Simulation summary

Crystal  Symmetry  Theory  Result
C16H16CuN2O5  P-1  r2SCAN+rVV10  ratio of bulk modulus to shear modulus 2.41; longitudinal sound velocity 3.71 km/s; transverse acoustic velocity 1.92 km/s; average sound velocity 2.15 km/s; Debye temperature θ$_D$ 304 K; minimum lattice thermal conductivity κ$_{min}$ 0.95 W/m-K
K$_2$Cr$_3$As$_3$  Amm2, no. 38  DFT (r2SCAN)  shear modulus G 20.5 GPa; Young's modulus 50.7 GPa; Poisson ratio 0.23; D$_{calc}$ 3.97 g/cm³; inverse volume compressibility 30.7 GPa; universal anisotropy factor A$_U$ 1.1